First-principles data

According to r2SCAN+rVV10, Ag2Al2Te3Se [C2] has an rms displacement of Te along the a axis at 298 K of 0.131 angstrom, an rms displacement u_rms of Te along [010] at T = 298 K of 0.122 angstrom, a Te c-axis RMS displacement at 298 K of 0.119 angstrom, an rms displacement of Se along the a axis at 298 K of 0.111 angstrom, an rms displacement u_rms of Se along [010] at T = 298 K of 0.119 angstrom and a Se c-axis RMS displacement at 298 K of 0.124 angstrom.

At the r²SCAN level, La2RhIrB2N2 [P-4m2, tetragonal] shows a B quadrupolar coupling magnitude of 1.34 MHz and a max. NQR freq. (B) of 0.675 MHz.

According to r2SCAN+SOC, Ti3MnB4 [Pmmm, orthorhombic] has a MAE per unit volume of 0.064 MJ/m³ and a MAE of 0.031 meV per magnetic atom.

According to r2SCAN with HSE06 band edges, Ca_i in SrCa3O4 [Pm-3m, cubic] (in the growth that favours it most) (remark: further charges may be stable) has an E_form at the VBM (q = +2) of -1.82 eV.

At the r²SCAN level, the Mössbauer hyperfine parameters of 197Au in Ba2AuSi3 [Fmmm, orthorhombic] shows an electric quadrupole splitting at the gold nucleus of 5.02 mm/s, a V_zz(Au) of 47.3 ×10²¹ V/m² and a quadrupole asymmetry parameter for gold of 0.06.

According to r²SCAN, Ti3Ni2Ir [Cmmm, orthorhombic] has a V_zz(Ir) of -11.2 ×10²¹ V/m² and a quadrupole asymmetry parameter for iridium of 0.70.

According to HSE06, KCe2S6 [Immm, orthorhombic] has a largest magnitude of the magnetisation integrated over one Ce-centred atomic sphere of 0.98 Bohr magnetons.

According to r2SCAN+SOC, MnZrSe4 [C2/m, monoclinic] has a Zr orbital moment for magnetization along the b axis of 0.005 Bohr magnetons, a m_L(Mn) with the spin axis along [1 0 −0.28] of 0.036 Bohr magnetons and a m_L(Zr) with the spin axis along [1 0 −0.28] of 0.003 Bohr magnetons.

At the r2SCAN+rVV10 level, AsTeCl [P3m1, trigonal] shows a one-dimensional rms displacement of As atoms at 298 K of 0.114 angstrom, a one-dimensional rms displacement of Te atoms at 298 K of 0.105 angstrom and a one-dimensional rms displacement of Cl atoms at 298 K of 0.140 angstrom.

According to r²SCAN, ZrIr3B4 [P63/m, hexagonal] has an Ir quadrupolar coupling magnitude of 204 MHz and a max. NQR freq. (Ir) of 106 MHz.

At the r²SCAN level, Li3Ca2PtO6 [C2/m, monoclinic] shows a magnon stiffness of 107 meV Å² and an exchange constant A of 0.32 pJ/m.

According to r2SCAN+SOC, Al2TiCl8 [C2/c] has a MAE per unit volume of 0.0009 MJ/m³ and a MAE of 0.0016 meV per magnetic atom.

According to r²SCAN, the Mössbauer hyperfine parameters of 193Ir in Co2RhIr3 [R-3m, rhombohedral] has an electric quadrupole splitting at the iridium nucleus of -0.32 mm/s, a V_zz(Ir) of -1.99 ×10²¹ V/m² and a quadrupole asymmetry parameter for iridium of 0.53.

According to r2SCAN+rVV10, Ba2SrGa [Cmcm] has a Sr quadrupolar coupling magnitude of 49.8 MHz, a max. NQR freq. (Sr) of 8.30 MHz, a V_zz(Ga) of 5.79 ×10²¹ V/m², a quadrupole asymmetry parameter for gallium of 0.66, a Ga quadrupolar coupling magnitude of 23.9 MHz and a max. NQR freq. (Ga) of 12.8 MHz.

At the r²SCAN level, the Mössbauer hyperfine parameters of 197Au in Zr4IrAu [P4/mmm, tetragonal] shows an electric quadrupole splitting at the gold nucleus of -2.06 mm/s, a V_zz(Au) of -19.4 ×10²¹ V/m² and a quadrupole asymmetry parameter for gold of 0.00.

At the r2SCAN with HSE06 band edges level, I_Te in beryllium telluride [F-43m, cubic] (in the growth that favours it most) (remark: further charges may be stable) shows an E_form at the VBM (q = -1) of 5.23 eV.

According to r²SCAN, Sc0.7Al0.3O1.5 in contact with SiGe3 (remark: a learned potential made the glass; this method failed its lab check) has a density of the insulating layer of 3.483 g cm⁻³ and an insulator ε_∞ of 3.746.

At the r²SCAN level, v_Sn^{×} in In4Sn3O12 [P1, triclinic] (site 1a at 0.79 0.37 0.72, Sn-rich) shows an unrelaxed defect formation energy of 12.55 eV and a Δμ_tot of 2 Bohr magnetons.

At the r²SCAN level, the Mössbauer hyperfine parameters of 197Au in CaAu2 [P6/mmm, hexagonal] shows an electric quadrupole splitting at the gold nucleus of 2.58 mm/s, a V_zz(Au) of 24.4 ×10²¹ V/m² and a quadrupole asymmetry parameter for gold of 0.00.

At the r²SCAN level, Fe2PtGe [P4/mmm, tetragonal] shows a Ge quadrupolar coupling magnitude of 0.275 MHz and a max. NQR freq. (Ge) of 0.046 MHz.

According to r2SCAN with HSE06 band edges, Se_i in Be2SeS [I-42d, tetragonal] (in the growth that favours it most) has an E_form at the VBM (q = 0) of 4.01 eV and an E_form at the VBM (q = -2) of 10.96 eV.

At the r2SCAN+U+rVV10 level, Rb2NaCrI6 [C2/m, monoclinic] shows an electron effective mass in a direction tilted 2 degrees from the a axis of 1.6 m0, an effective electron mass in the b direction of 4.0 m0 and a conduction-band effective mass at 2° from the normal to the (001) plane of 24 m0.

According to r²SCAN, CaYIr4Ge4 [P4/mmm] has a V_zz(Ir) of 0.84 ×10²¹ V/m², a quadrupole asymmetry parameter for iridium of 0.07, an Ir quadrupolar coupling magnitude of 16.6 MHz and a max. NQR freq. (Ir) of 8.33 MHz.

At the r2SCAN+rVV10 level, CdGa4Sb4Se [R3m, rhombohedral] shows a Cd c-axis RMS displacement at 298 K of 0.121 angstrom, an rms thermal displacement of Cd atoms normal to the c axis at 298 K of 0.144 angstrom, a Ga c-axis RMS displacement at 298 K of 0.113 angstrom, an rms thermal displacement of Ga atoms normal to the c axis at 298 K of 0.113 angstrom, a Sb c-axis RMS displacement at 298 K of 0.105 angstrom and an rms thermal displacement of Sb atoms normal to the c axis at 298 K of 0.106 angstrom.

According to r2SCAN+SOC, TaCr3Ga2C2 [P3m1] has a Ta orbital moment for magnetization along the c axis of -0.006 Bohr magnetons and a m_L(Ta) with spins along the a direction of -0.026 Bohr magnetons.

According to r2SCAN+SOC, VCr2Pt9 [P4/mmm] has a MAE per unit volume of -0.29 MJ/m³ and a MAE of -0.11 meV per magnetic atom.

According to r²SCAN, the Mössbauer hyperfine parameters of 197Au in Mg3Pt2Au [P4/mmm, tetragonal] has an electric quadrupole splitting at the gold nucleus of 0.95 mm/s, a V_zz(Au) of 9.00 ×10²¹ V/m² and a quadrupole asymmetry parameter for gold of 0.00.

According to r2SCAN+SOC, Sc2MoFe3 [P63/mmc] has a MAE per unit volume of -0.065 MJ/m³ and a MAE of -0.012 meV per magnetic atom.

According to r2SCAN and r2SCAN+rVV10, Al2BiP [I-42d, tetragonal] (remark: signs depend on the cell's orientation) has a r41 of 0.89 pm/V and a r63 of 0.64 pm/V.

According to r2SCAN+SOC, V5MnRu4 [P4/mmm] has a MAE per unit volume of -0.11 MJ/m³.

According to r2SCAN+SOC, AgBi2RuO6 [R3] has a MAE per unit volume of 0.75 MJ/m³ and a MAE of 0.66 meV per magnetic atom.

According to r2SCAN+rVV10 with HSE06 band edges, a PbTe (110) (Fm-3m)/InGaP2 (112) (P-4m2) [zincblende (110)] junction (remark: this method missed its lab check) has a barrier height for holes going from PbTe to InGaP2 of 0.14 eV and a barrier height for electrons going from InGaP2 to PbTe of -1.44 eV.